RPBE on rescaled r2SCAN geometries gives a freestanding 1.12-nm-thick (10-10)-oriented thin film of hexagonal MoP [P-6m2] (thickness: 8 atomic layers, termination: asymmetric (P on top), adsorbate: F (ordered, top side only), coverage: 9.7 atoms/nm²) (remark: this method missed its lab check on elements' work functions) a WF (avg. of top and bottom faces) of 4.92 eV.
HSE06 on r2SCAN+rVV10 geometries predicts that the 180° domain wall on (11-20) in wurtzite Al0.167Ga0.833N (the armchair inversion boundary, one random arrangement of 240 sites) (remark: not checked against measurements) has a domain wall energy per unit area of 363 mJ/m² and a mean barrier for sideways motion of the flat domain wall by one step of 336 mJ/m².
r2SCAN+rVV10 predicts that an isolated Ru adatom on W(110) has a nearest W neighbor distance at the minimum-energy binding site of 2.40 angstrom, a height above the topmost atom of the clean surface at the most stable adsorption site of 1.80 angstrom, a Bader charge in the most favourable adsorption site of -0.64 e and an adatom spin moment magnitude (Hirshfeld) at the preferred adsorption site of 0.00 μ_B.
transition-state theory on HSE06-D3(BJ)//r2SCAN+rVV10 with a ωB97M-V cluster correction gives the etch step (*Ge)(*GeH)(*Si)Si(OH) + H2O(g) → (*Ge)(*GeH)Si(OH)2 + *SiH (H2O breaking the Si-Si back bond) on Si0.5Ge0.5(100)-(2×1), with one H on each dimer atom (at the Si that starts bonded to O at 1.66, Si at 2.36, Ge at 2.40 and Ge at 2.47 Å, whose 2.36 Å bond breaks, 1.22 nm² cell) (remark: r2SCAN+rVV10 missed its lab check on barriers; one random arrangement of the alloy) a log10 reaction rate (s⁻¹ per free site, from gas, 1 Torr, 25 °C) of -17.6, a log10 reaction rate (s⁻¹ per free site, from gas, 1 Torr, 250 °C) of -9.2, a log10 reaction rate (s⁻¹ per free site, from gas, 1 Torr, 600 °C) of -4.6, a log₁₀ of the surface reaction rate constant k (s⁻¹) from the adsorbed state at 25 °C of -14.8, a log₁₀ of the surface reaction rate constant k (s⁻¹) from the adsorbed state at 250 °C of -3.5 and a log₁₀ of the surface reaction rate constant k (s⁻¹) from the adsorbed state at 600 °C of 2.5.
optB88-vdW//r2SCAN+rVV10 gives the reaction N-H* + Hf(NMe2)4 → N-Hf(NMe2)3* + HNMe2 (Hf(NMe2)4 = tetrakis(dimethylamido)hafnium) at a full inhibitor layer of bis(dimethylamino)dimethylsilane (bound by SiMe2(NMe2)2 + H* → SiC4H12N* + C2H7N; 2.0 per nm²) on OH- and NH-terminated β-Si3N4(0001) (6.0 OH/nm², 6.0 NH/nm²) (1.50 nm² surface unit cell) (remark: not checked against measurements; a surface atom is drawn up, over an unknown barrier; from a constrained structure, not a true saddle; other bonds change too; the slab has a lower form) a transition-state energy relative to the separated reactants of 4.23 eV, an Ea from the adsorbed state of 5.02 eV and an inhibitor-induced shift in transition-state energy (inhibited minus uninhibited surface, each at its best site) of 4.73 eV.
PBE0-D3(BJ) on r2SCAN+rVV10 geometries predicts that the reaction Si-O + HF → Si-F + H-O of one molecule with one Si-O bond in P2O5-SiO2 glass with an atomic ratio Si:P of 8:1 (model composition Si32P4O74) (single 1.62 Å bond picked for low TS energy, attacked Si 4-fold coordinated by O, leaving O 2-fold coordinated by Si, bond angle at that O 132°) (remark: the glass is a bond-switching model) has a calculated Eg(Γ) before the molecule arrives of 7.85 eV, a calculated supercell band gap at Γ with the unreacted molecule nearby of 7.89 eV, a calculated zone-centre energy gap of the cell at the reaction's saddle point of 7.83 eV and a calculated Γ-point electronic gap of the cell in the reaction's final state of 7.90 eV.
LAK on r2SCAN geometries gives an In atom (bonded to 5 O at 2.06 to 2.31 Å) (the higher in coupling of 2 such) in amorphous InGaZnO4 (cooled at 3 K/ps) (defect-free, quenched sample 5) (remark: such values missed their lab check, which had only other elements; a learned potential made the glass) a ¹¹⁵In quadrupolar coupling constant C_Q of 317 MHz.
ωB97M(2)//PBE0-D3(BJ) predicts that the gas-phase reaction Al(C2H5)2(EtCp) → Al(cyclo[C(CH2CH2)CHCHCHCH])(C2H5) + C2H6 (remark: not checked against measurements) has a ΔH_rxn at 298 K of 52.9 kJ mol⁻¹.
PBE0-D3(BJ)//ωB97X-D3(BJ) predicts that the gas-phase dissociative ionization e⁻ + GaMe2(NCO) → GaMe2⁺ + NCO + 2 e⁻ (remark: not checked against measurements) has an Eth (thermochemical, 0 K) of 10.53 eV.
DD-r2SCAN gives a C–Cu defect pair (C_{Si}–Cu_{i}) in low quartz (SiO2) (most stable configuration of each charge state) (remark: not checked against measurements) an Ω_rel at q = 0 of 28.1 Å³.
HSE06 gives Ca incorporated on the Al sublattice in alpha-Al2O3 [R-3c] (total spin moment of 1 μB in the 0 charge state and 0 μB in the -1 charge state) an E(0/-1) - E_VBM of 0.99 eV and an E_CBM - E(0/-1) of 7.12 eV.
r2SCAN-D4/SMD//B3LYP-D4 with no outer waters and a literature proton hydration energy predicts that the aqueous equilibrium [TiO(C3H2O4)(H2O)3] ⇌ [Ti(C3H2O4)(OH)3(H2O)]⁻ + H⁺ (ligand, in any protonation state: malonate) (remark: the same calculation in ωB97M-V/SMD missed its lab check; the method's mean absolute error on like measurements is 4.0 log units) has a negative base-10 logarithm of the acid dissociation constant at 25 °C of -0.2.
r2SCAN gives wurtzite Al0.75Sc0.25N alloyed with Mg and Ti at 8.33% and 8.33% of the cation sites, respectively (σ = 0, single SQS configuration, Al28Sc12Ti4Mg4N48) a longitudinal bulk acoustic wave velocity along the c axis, open circuit of 8.67 km/s.
PBEsol predicts that hexagonal PbTa3S6 [P6_3/mcm] (at the r2SCAN equilibrium geometry) has a Fermi velocity averaged over the Fermi surface of 3.98 ×10⁵ m/s.
B2GP-PLYP-D3(BJ)//ωB97X-D3(BJ) gives the gas-phase dissociation Si(nPr)Cl3 → SiCl3 + nPr (remark: not checked against measurements) a bond dissociation energy D_0 of 3.83 eV.
transition-state theory on rev-vdW-DF2//r2SCAN+rVV10 (no better than guessing on published processes) gives the initial uptake of methylsilane with no inhibitor on bare Si(100), with buckled dimers (p(2×2)) versus methylated amorphous SiO2 (a model of SiOCH), with 2.8 Si-CH3 and 1.4 OH per nm² (10 Pa precursor partial pressure) (remark: this method missed its lab check on sticking probabilities; first steps on ideal surfaces, not a film's selectivity; one patch of a glass that a learned potential made; the slab may have a lower form; this approach missed its lab check on selectivity; uptake on bare Si may be too low) a log10 S at 400 °C (S being the uptake rate on bare Si divided by that on SiOCH) of 10.3 and a log10 S at 500 °C (S being the uptake rate on bare Si divided by that on SiOCH) of 8.6.